Simulation summary

When the Mn-decorated Σ3(112)/[11̄0] STGB in fcc-Cu (substituting for Cu, 1.6 solute atoms per nm²) is calculated with LDA, the local magnetic moment on the Mn solute is 3.54 μB.
When a freestanding 1.3-nm-thick (0001)-oriented thin film of hexagonal TaN in #187 (9 atomic layers, both faces Ta-terminated, with 6.7 O atoms/nm² adsorbed in an ordered layer on the top face, 300 K, current along [1-100]) is calculated with PBEsol + non-self-consistent spin-orbit coupling on rescaled r2SCAN geometries (remark: not checked against measurements; a slightly lower magnetic state may exist), the ballistic electrical conductance per unit width with a rigid -0.2 eV shift of the Fermi level is 8.26 G₀/nm, the ballistic electrical conductance per unit width with a rigid -0.1 eV shift of the Fermi level is 7.61 G₀/nm, the ballistic electrical conductance per unit width with a rigid +0.1 eV shift of the Fermi level is 6.16 G₀/nm and the ballistic electrical conductance per unit width with a rigid +0.2 eV shift of the Fermi level is 5.09 G₀/nm.
We ran ωB97X-D3(BJ) on the gas-phase abstraction SiH(N(CH3)2)3 + NH2 → Si(N(CH3)2)3 + NH3 and found that its reacting Si-H bond length in reactant 1 is 1.49 Å, its Si-H Mayer BO (reacting bond, reactant 1) is 0.97 and its first reactant's Hirshfeld charge on silicon is 0.41 e.
We ran PBEsol (partly with r2SCAN force constants) + T-matrix and Boltzmann transport on a vacancy on Zn's site in zinc-blende ZnSe in F-43m (charge -2, no free-carrier scattering, 1e20 defects/cm³) (remark: the same calculation in r2SCAN missed its lab check on dopants that give free carriers; the defect's scattering is probably a little low; a lower structure may have been missed; this charge state may not be the stable one) and found that its phonon heat conductivity at a temperature of 200 K is 15.1 W/mK, its phonon heat conductivity at a temperature of 400 K is 8.56 W/mK and its phonon heat conductivity at a temperature of 600 K is 5.85 W/mK.
We ran r²SCAN on mode I cleavage on (100) in cubic SiC in #216 (cut between atomic planes 1.09 Å apart, with Si outermost on one side and C on the other) and found that its unrelaxed separation energy at an opening displacement of 0.15 Å is 0.324 J/m2, its unrelaxed separation energy at an opening displacement of 0.3 Å is 1.197 J/m2, its unrelaxed separation energy at an opening displacement of 0.45 Å is 2.439 J/m2, its unrelaxed separation energy at an opening displacement of 0.54 Å is 3.240 J/m2, its unrelaxed separation energy at an opening displacement of 0.6 Å is 3.779 J/m2 and its unrelaxed separation energy at an opening displacement of 0.8 Å is 5.502 J/m2.
When the reaction Ni(acac)2* → Ni(CH3C(O)CHC(CH2)O)(acac)* + H* on Ni/Si-terminated NiSi(111) precovered with 3.9 CH3 per nm² (1.54 nm² cell, acac: acetylacetonate) is calculated with optB88-vdW//rev-vdW-DF2 (remark: the same calculation in rev-vdW-DF2 missed its lab check on clean surfaces' barriers; any barrier to entering the layer is left out), the transition-state energy relative to the gas-phase reactant is -0.41 eV.
We ran HSE06 on r2SCAN geometries on an O atom (bonded to 2 Ga and 1 Zn; 2.94 Å from the defect) at an O vacancy (charge +2; the missing O was bonded to 2 Ga and 1 Zn; nearest metals Ga at 2.1 Å, Ga at 2.5 Å, Zn at 2.6 Å, Ga at 2.9 Å and Ga at 3.3 Å) in amorphous Ga-Zn oxide (Ga:Zn = 5:1) (remark: such values missed their lab check; a learned potential made the glass; includes a lasting rearrangement of the glass) and found that its ¹⁷O C_Q is 6.30 MHz.
When Hf(N(CH₃)₂)3(NH) adsorbed on the Hf/N-terminated (100) surface of HfN is calculated with rev-vdW-DF2, the q_Bader(ads) is -1.02 e, the work function change upon adsorption at one adsorbate per 1.54 nm² is 0.03 eV and the highest harmonic wavenumber of the adsorbate is 3421 cm-1.
When a C atom (in a molecule with no bond to the surface; bonded to 2 H and 2 C; one of 2 alike) of intact adsorbed BuOH on β-Si3N4(0001) with 6.0 NH2 and 6.0 NH per nm² (coverage 0.67 per nm²) is calculated with r2SCAN ΔSCF on r2SCAN+rVV10 geometries (remark: not checked against measurements), the core-level C 1s binding-energy shift (relative to C bonded to 2 H and 2 C in gaseous BuOH, a mean over 2 such atoms) is -1.22 eV, the initial-state part of the C 1s shift (relative to C bonded to 2 H and 2 C in gaseous BuOH, a mean over 2 such atoms) is -0.31 eV and the final-state (screening) part of the C 1s shift (relative to C bonded to 2 H and 2 C in gaseous BuOH, a mean over 2 such atoms) is -0.91 eV.
When a Ca dopant on a Si site (CaSi) in orthorhombic Si₂CN₄ in #41 is calculated with HSE06, the r_min(Ca–N), charge state q = +4 is 2.42 Å, the off-centre displacement of the Ca atom at charge +4 is 3.58 Å, the r_min(Ca–N), charge state q = +1 is 2.33 Å, the off-centre displacement of the Ca atom at charge +1 is 1.84 Å, the r_min(Ca–N), charge state q = 0 is 2.26 Å and the off-centre displacement of the Ca atom at charge 0 is 1.19 Å.
We ran r²SCAN on an ordered substitutional alloy with Hf occupying 1/8 of the Ti sites in TiN in #225 (neutral Ti7HfN8 cell of symmetry Fm-3m, in tension along [100], other stresses relaxed) and found that its d_min(Ti–N) at peak stress (neighbor pairs of the unstrained lattice) is 2.05 Å, its longest Ti-N distance at maximum stress among pairs that are neighbours in the undeformed lattice is 2.47 Å, its d_min(Hf–N) at peak stress (neighbor pairs of the unstrained lattice) is 2.14 Å and its longest Hf-N distance at maximum stress among pairs that are neighbours in the undeformed lattice is 2.40 Å.
We ran PBEsol on W diffusion along the Σ7 (321)[-111] symmetric tilt grain boundary in fcc Ir (remark: the same calculation in r2SCAN missed its lab check) and found that its segregation energy relative to the most stable site in bulk Ir (negative = favourable) is -0.01 eV.
We ran r²SCAN on fluorine substituting for oxygen in amorphous gallium zinc oxide with Ga:Zn = 1:5 (at an O site originally bonded to Ga at 1.87 Å, Zn at 2.02 Å, Zn at 2.03 Å, Zn at 2.12 Å) (remark: a learned potential made the glass; not checked against measurements; one site in one model; includes a lasting rearrangement of the glass) and found that its reaction energy for filling the oxygen vacancy with ½F₂ (charge state 0 → +1, Fermi level at the CBM, negative if favorable) is -5.29 eV and its reaction energy for filling the oxygen vacancy with ½F₂ (charge state +2 → +1, Fermi level at the CBM, negative if favorable) is -4.92 eV.
We ran ωB97M-V//ωB97X-D3(BJ) on the gas-phase ion-pair formation e⁻ + BMe2(hfac) → BMe2⁺ + hfac⁻ + e⁻ (hfac: hexafluoroacetylacetonato) (remark: not checked against measurements) and found that its E_th (thermochemical, 0 K) is 7.54 eV.
We ran r2SCAN on HSE06 geometries on an Ir dopant on a Ga site (IrGa) in zincblende GaAs in #216 (charge +1, spin 1/2, about C3v symmetry, nucleus: Ir with 4 As at 2.38 to 2.40 Å, part of the defect and with the most spin) (remark: sensitive to the k-mesh) and found that its net spin within the atom's Voronoi cell is 0.414 electrons.
We ran r2SCAN+rVV10 on 6-layer MoS₂ with AbA BcB CaC AbA BcB AbA stacking (sites lettered from the bottom, anions in capitals) (remark: not checked against measurements) and found that its binding energy per interface between layers is 22.18 meV/Å².